First-principles data

At the PBE0-D3(BJ)//ωB97X-D3(BJ) level, the gas-phase ion-pair formation e⁻ + ZrF3(NMe2) → ZrF2(NMe2)⁺ + F⁻ + e⁻ (remark: not checked against measurements) shows a thermochemical threshold Eth(0 K) of 9.95 eV. At the r²SCAN-D4//ωB97X-D3(BJ) level, the RuCl2(CO)2⁻ + CO channel of dissociative attachment to RuCl2(CO)3 in the gas phase (remark: not checked against measurements) shows a thermochemical threshold Eth(0 K) of -1.69 eV. According to CCSD(T)//ωB97X-D3(BJ), dissociative electron attachment to gas-phase Si(NSi2H6) giving NSi2H6⁻ and Si (remark: not checked against measurements) has a thermochemical threshold Eth(0 K) of 1.50 eV. According to B2GP-PLYP-D3(BJ)//ωB97X-D3(BJ), the reaction MoSCl3(g) + e⁻ → MoCl3(g) + S⁻(g) (remark: not checked against measurements) has a thermochemical threshold Eth(0 K) of 2.42 eV. According to ωB97M-V//ωB97X-D3(BJ), the dissociative attachment process e + PtF2 → F + PtF⁻ in the gas phase (remark: not checked against measurements) has a thermochemical threshold Eth(0 K) of 2.31 eV. According to B2GP-PLYP-D3(BJ)//ωB97X-D3(BJ), the gas-phase dissociative electron attachment e⁻ + SnCl2(NEtMe) → SnCl(NEtMe) + Cl⁻ (remark: not checked against measurements) has a thermochemical threshold Eth(0 K) of -1.38 eV. At the ωB97M-V//ωB97X-D3(BJ) level, the ScCl2⁻ + SH channel of dissociative attachment to ScCl2(SH) in the gas phase (remark: not checked against measurements) shows a thermochemical threshold Eth(0 K) of 2.30 eV. According to CCSD(T)//ωB97X-D3(BJ), the CHF2⁺ + CF3 + 2e⁻ fragmentation channel of gas-phase C2HF5 under electron impact (parent molecule: pentafluoroethane) has a thermochemical threshold Eth(0 K) of 12.79 eV. At the ωB97M-V//ωB97X-D3(BJ) level, the gas-phase dissociative electron attachment e⁻ + GeBr2I2 → GeBrI2 + Br⁻ (remark: not checked against measurements) shows a thermochemical threshold Eth(0 K) of -0.35 eV. According to B2GP-PLYP-D3(BJ)//ωB97X-D3(BJ), the gas-phase ion-pair formation e⁻ + ZnEt(NH2) → Zn(NH2)⁻ + C2H5⁺ + e⁻ (remark: not checked against measurements) has a thermochemical threshold Eth(0 K) of 9.84 eV. According to B2GP-PLYP-D3(BJ)//ωB97X-D3(BJ), the AsH3⁺ + BCl2 + 2e⁻ fragmentation channel of gas-phase BCl2(AsH3) under electron impact (remark: not checked against measurements) has a thermochemical threshold Eth(0 K) of 10.08 eV. At the B2GP-PLYP-D3(BJ)//ωB97X-D3(BJ) level, the gas-phase dissociative ionization e⁻ + GeMe2Et → GeMe2 + C2H5⁺ + 2 e⁻ (remark: not checked against measurements; a structure keeps a stray imaginary mode) shows a thermochemical threshold Eth(0 K) of 9.99 eV.